Calculated properties

Within DFT (LDA), Zr2VN2 (space group C2/m) is found to have a DOS within ~0.2 eV of E_F of 0.420 states/eV per atom.

Within DFT-r2SCAN, a (110) film of PdNi4 (approximately 8 Å thick, {210} in cubic notation, with cobalt replacing the outermost nickel) is found to have a computed band-gap energy of 0.00 eV.

LuCu2Si2(100) surface (space group I4/mmm) (5.8 Å thick layer) was studied in rev-vdW-DF2 (remark: doubtful), where its DOS within ~0.2 eV of E_F equals 0.491 states/eV per atom.

Within DFT-PBEsol, YScIrZn (space group F-43m) is found to have a volume of 18.7 Å3/atom.

O_C in SnSi4C (space group P3m1) (1/4 substitution) was studied in r2SCANh, where its computed widest gap in the density of states around E_F equals 0.525 eV and its computed gap between the highest occupied and lowest unoccupied levels equals 0.525 eV.

Within DFT-HSE06, v_Te^0 (5-fold site) in PuTe2 (space group P4/nmm) (24-atom cell, Te-rich growth conditions) (remark: doubtful: it includes the strain energy of another functional's geometry) is found to have an energy of formation of 3.19 eV.

InBi3Te4 (space group I4/mmm) was studied in DFT-r2SCAN, where its computed band-gap energy equals 0.00 eV.

Within DFT-PBEsol, Hf_i^0 in Cs2HfBrI5 (space group I4mm) (36-atom simulation cell) is found to have a cell spin magnetic moment of 2 μB and a highest spin moment of any atom of 0.577 μB.

BaSrAu2Sn (space group C2) was studied in DFT (LDA), where its DOS within ~0.4 eV of E_F equals 0.413 states/eV per atom.

Within DFT-r2SCAN, Cd_Ga (9-fold site) in CaCo2Ga3 (space group Cmcm) (1/12 substitution) is found to have a substitution energy E_sub of 1.45 eV.

Ca4SnP(101) surface (space group P4/mmm) (16.4 Å thick layer) was studied in HISS+SOC, where its electron work function equals 1.99 eV.

V_Y^0 (next to 3 Sb and 3 Te) in Y6Sb2AsTe3 (space group P-1) (36-atom simulation cell) was studied in DFT-r2SCAN, where its avg. 1NN radial relaxation around the defect (+ outward, − inward) equals -0.043 Å and its maximum host-atom displacement equals 0.078 Å.

Within BEEF-vdW, a (100) film of Pt2Pd2Sn (about 9 Å thick ({100} on the underlying tetragonal axes)) is found to have an electron work function of 5.02 eV.

Within MACE-MPA-0 (machine-learned potential), MgRuO3 (space group P6_322) is found to have an elastic modulus C44 of 41.19 GPa, a highest phonon frequency at q = 0 for the cell used in the calculation of 636.1 cm^-1, a Poisson's ratio (Hill) of 0.321, a v_L (polycrystal) of 6.218 km/s, a polycrystalline transverse sound velocity of 3.193 km/s and an elastic-constant Debye temperature T_D of 473.4 K.

HfSe2I2 (space group P-1) was studied in BEEF-vdW, where its volume equals 35.3 Å3/atom.

Within DFT-PBEsol, Be substituting for Sn in Au5Sn (space group R32) (1 in 4) (remark: doubtful: a label or description may not fit the structure that was computed) is found to have an average distance from the dopant site to its 12 nearest neighbors of 2.852 Å.

Within r2SCAN+D3(BJ)-ATM, Si_Ge (8-fold site) in HfGe2 (space group C2/c) (1/20 substitution) is found to have a DOS within ~0.4 eV of E_F of 0.272 states/eV per atom.

A neutral La vacancy in La2NiZnO6 (space group C2/m) (40-atom cell, from the pure elements) was studied in r2SCAN+rVV10 (remark: doubtful: it includes the strain energy of another functional's geometry), where its energy of formation equals 13.94 eV.

BaSrSeTe (space group R3m) was studied in DFT-r2SCAN, where its formation energy from the elements equals -2.21 eV per atom.

Within DFT-HSE06, ScTiO (space group P4/nmm) (remark: doubtful: it includes the strain energy of another functional's geometry) is found to have a formation energy from the elements of -1.99 eV per atom.

Within DFT-PBEsol, Y2CrMoCSi2(010) surface (space group Cm) (3.7 Å thick layer) is found to have a surface formation energy of 2.14 J/m2.

Within PET-OMAD-S (machine-learned potential), Al_Ga (site 1 of 3) in Ba2Pd3Ga4Sn (space group C222) (1/12 substitution) is found to have a substitution energy E_sub of -0.03 eV.

Zr_Ti in TiRhCuSn (space group F-43m) (1/8 substitution) was studied in DFT-HSE06, where its computed widest gap in the density of states around E_F equals 0.266 eV and its computed gap between the highest occupied and lowest unoccupied levels equals 0.266 eV.

Within DFT-r2SCAN, Co2Ag3Cu (space group P3m1) (remark: without LO-TO splitting) is found to have a highest phonon wavenumber at q = 0 (without LO–TO splitting) of 237 cm^-1.

Within DFT-r2SCAN, W4Rh5Zn(101) surface (space group P4/mmm) (8.2 Å thick layer) is found to have an average nearest-neighbor distance of 2.603 Å, a film thickness measured between the outermost atomic centers of 7.468 Å and a shortest nearest-neighbor distance of 2.522 Å.

RbMnVBr6(11-20) surface (space group P312) (13.3 Å thick layer) was studied in DFT-PBEsol, where its DOS within ~0.2 eV of E_F equals 0.575 states/eV per atom, its spin polarisation of the electronic states near the Fermi level equals 100 % and its highest spin moment of any atom equals 4.420 μB.

RhAl8(100) surface (space group I4/mmm) (16.8 Å thick layer) was studied in r2SCAN+SOC, where its DOS within ~0.2 eV of E_F equals 0.430 states/eV per atom.

Within DFT-PBEsol, a substitutional vanadium impurity at the scandium site in YScO2 (space group R-3m) (1/7 substitution) is found to have a substitution energy E_sub of 2.49 eV.

Within DFT-HSE06, BaTeI (space group C2/m) is found to have a computed widest gap in the density of states around E_F of 1.748 eV and a computed gap between the highest occupied and lowest unoccupied levels of 1.748 eV.

Within DFT-HSE06, Ti2FePt(110) surface (space group P4/mmm) (6.0 Å thick layer) (remark: doubtful: it includes the strain energy of another functional's geometry) is found to have a surface formation energy of 2.37 J/m2.

Within r2SCAN+D3(BJ), Ba2Ge2As3P (space group C2) is found to have a computed band-gap energy of 0.47 eV.

The (10-10) surface of GdOs2 (space group P63/mmc) (9.1 Å film) was studied in DFT-r2SCAN (remark: doubtful), where its electron work function equals 3.16 eV.